Computed values

| compound | case | functional | remark | quadrupole coupling C_Q of ¹⁷O [MHz] |
|---|---|---|---|---|
| low-density a-InGaZnO4 (ρ = 5.53 g/cm³) | O atom (bonded to 1 In, 2 Ga and 1 Zn at 1.84 to 2.41 Å), non-defective cell, melt-quench realization 1 | HSE06 on r2SCAN geometries | such values missed their lab check; a learned potential made the glass | -3.64 |